Simulation summary

Q: What does DFT (PBEsol) give for Ga$_4$P$_2$AsSb (I$\bar{4}$) ((110) plane strained biaxially by +0.8%)?
A: The V/N is 23 A^3/atom.

Q: What does CHGNet 0.3.0 (machine-learned potential) give for MnZn (Pm-3m) (remark: without LO-TO splitting)?
A: The highest-frequency Γ mode without LO–TO splitting is 188 1/cm.

Q: What does DFT (PBE) give for wurtzite SiC (initially wurtzite)?
A: The polycrystalline shear modulus in the Voigt-Reuss-Hill approximation is 184.7 GPa, the Young's modulus (Voigt–Reuss–Hill average) is 430.1 GPa, the C11 is 493.6 GPa, the C12 is 101.4 GPa and the C13 is 50.14 GPa.
Experiment gives SiC (phase not stated) a Young's modulus of 440 GPa (ceramic, highly dense). Experiment gives SiC (α (mainly 6H), P63mc) a shear modulus of 195 GPa (ceramic, hot-pressed, Al-based sintering aid, ultrasonic wave speeds).

Q: What does DFT (PBE) give for PtNi5 (Cmmm) (-2% uniaxial strain along [001])?
A: The V/N is 12 A^3/atom.

Task: estimate the r2SCAN meta-GGA result for CoNi$_3$GeSi$_3$ (Pm) ((010) plane strained biaxially by +2%).
Answer: V/N 12 A^3/atom

Q: What does DFT (PBE) give for BiIn2GaO6 (R3)?
A: The volumetric mass density is 7.540 g/cm3, the nearest-neighbor distance averaged over all atoms is 2.098 Å, the cell parameter a is 5.563 Å, the cell length c is 14.90 Å and the mean distance between the bismuth site and the 6 closest atoms is 2.413 Å.

Task: estimate the DFT-LDA result for a 2D sheet of ZrTe$_2$ (+1% uniaxial strain along the shortest lattice vector, other dimensions fixed).
Answer: work function 5.1 eV

Task: estimate the DFT (PBE) result for FeRu (P4/mmm) (remark: doubtful).
Answer: calculated bandgap 0.0 eV